Computed values

Rb2VCl5Br [#107], indium on the vanadium site (In_V), 1/4 substitution
functional: GGA-PBEsol
electronic density of states near the Fermi level (within about 0.4 eV): 0.354 states/eV per atom
spin polarization around the Fermi energy: 88.37 %
net μ_spin per cell: 2 μB
largest on-site spin moment: 0.707 μB

SrRh2SiGe [#67], arsenic on the silicon site (As_Si), 1/6 substitution
functional: HSE12s
electronic density of states near the Fermi level (within about 0.4 eV): 0.400 states/eV per atom

LN-type ZnTiO3, zirconium on the titanium site (Zr_Ti), 1/8 substitution
functional: GGA-PBEsol
theoretical largest energy gap near the Fermi level: 2.936 eV
theoretical electronic gap between occupied and empty levels: 2.936 eV
measured: undoped ZnTiO3 (R-3): band gap 3.1 eV

Ru4RhAl5, (110) film, about 9 Å thick ({310} on the underlying cubic axes), with Ga for the outermost Al
functional: r²SCAN
work function Φ: 4.2 eV

Sc2Pt4SiGe [Amm2]
functional: HSE
electronic density of states near the Fermi level (within about 0.4 eV): 0.203 states/eV per atom
shear modulus (VRH average): 76.26 GPa
Hill-averaged Young's modulus: 200.8 GPa
frequency of the highest optical mode at Γ in the computed cell: 383.4 cm^-1
mixing enthalpy with respect to Cmcm ScPt2Si and Cmcm ScPt2Ge: 3.701 meV/atom
ν_H: 0.317

ordered Mg0.5Hg0.25Zn0.25S [#160]
functional: GGA-PBEsol
theoretical largest energy gap near the Fermi level: 1.062 eV
theoretical electronic gap between occupied and empty levels: 1.062 eV

CaBi2O4 [#12]
functional: r²SCAN
V/N: 17 Å^3/atom

MgTiNi [#129], neutral magnesium-on-nickel antisite (Mg_Ni), 24-site supercell, all Δμ = 0 relative to the elemental phases
functional: PET-OMat-S (machine-learned potential)
formation energy E_f: 1.4 eV

Ge3Te4 [#166], atomically thin sheet, 2-layer slab
functional: rVV10
work function Φ: 5.0 eV

ordered TiMnCoSn0.75Ge0.25 [#215]
functional: BLYP
remark: doubtful: it includes the strain energy of another functional's geometry
mixing enthalpy with respect to F-43m TiMnCoGe and F-43m TiMnCoSn: 10.74 meV/atom

LaSc5Rh4 [P4/mmm], neutral Rh vacancy (site 1 of 2), 40-atom cell
functional: r²SCAN
average outward breathing displacement of the defect's nearest neighbours: -0.006 Å
maximum host-atom displacement: 0.272 Å

ZrSn2PtS8 [C2/m], Ga substituting for Sn, 1 in 4
functional: HSE
theoretical largest energy gap near the Fermi level: 1.335 eV
theoretical electronic gap between occupied and empty levels: 0.000 eV

Ti4AgAl5 [P4/mmm], (110) surface, 6.0 Å film
functional: HSE
electronic density of states near the Fermi level (within about 0.2 eV): 0.777 states/eV per atom

MgAg6Al [#123], neutral silver-on-aluminum antisite (Ag_Al), supercell size: 32 atoms
functional: HSE
electronic density of states near the Fermi level (within about 0.4 eV): 0.244 states/eV per atom

AgAlSiSe4 [#82]
functional: MACE-MPA-0 (machine-learned potential)
elastic tensor component C44: 23.22 GPa
frequency of the highest optical mode at Γ in the computed cell: 373.4 cm^-1
ν_H: 0.291
v_L (polycrystal): 3.493 km s⁻¹
transverse wave speed c_T in a polycrystalline solid: 1.897 km s⁻¹
Debye temperature Θ_D from the average sound velocity: 214.2 K

ZnBi2MnO6 [#146]
functional: evGW0@r2SCAN
theoretical largest energy gap near the Fermi level: 2.673 eV
theoretical electronic gap between occupied and empty levels: 2.673 eV

GeSb3Se6 [#1], bismuth on the antimony site (Bi_Sb) (site 2 of 3), 1/9 substitution
functional: rVV10
remark: doubtful: the cells may differ in a second way, such as a distortion that only some of them made, so their differences needn't come from the stated change
substitution energy E_sub: -0.1 eV

TiS2 [#12]
functional: r²SCAN
remark: doubtful: the gap is so narrow that the bands may be crossed or inverted
theoretical minimum direct band gap: 0.598 eV

(100)-oriented ordered InP0.2As0.8 surface [#139], slab thickness = 4.0 Å
functional: GGA-PBEsol
surface energy per unit area: 0.5 J/m²

HfTiV2Ge2 [Cmcm]
functional: GGA-PBEsol
V/N: 16 Å^3/atom

Ca2IrSn8 [#123], yttrium on the calcium site (Y_Ca), 1/8 substitution
functional: DFT-LDA
electronic density of states near the Fermi level (within about 0.4 eV): 0.404 states/eV per atom

Y3Pt4Ge4 [#12], neutral germanium-site vacancy (V_Ge) (3-fold site), supercell size: 33 atoms
functional: GGA-PBEsol
electronic density of states near the Fermi level (within about 0.4 eV): 0.407 states/eV per atom

Tl2MnSnCl6 [#148]
functional: r²SCAN
remark: not the ground state
lattice constant a: 7.511 Å
length of lattice vector c: 17.52 Å

NaLiBeGeSe4 [#82]
functional: r²SCAN
shear modulus (VRH average): 14.77 GPa
Hill-averaged Young's modulus: 39.25 GPa
elastic tensor component C11: 71.32 GPa
elastic tensor component C12: 25.99 GPa
elastic tensor component C13: 32.78 GPa
elastic tensor component C33: 36.83 GPa